DFT results

According to HSE12s, La5P4Sb (C2/m, #12) has a near-Fermi-level density of states (DOS, window half-width ≈ 0.4 eV) of 0.089 states/eV per atom. According to LDA, the point defect Se_Te in Y6FeTe2 (P-62m, #189) (site fraction 1/6) has a near-Fermi-level density of states (DOS, window half-width ≈ 0.4 eV) of 1.133 states/eV per atom, a DOS spin polarization near E_F of -0.57 %, a total spin moment per cell of 1.274 μB and a maximum local spin moment of 0.788 μB.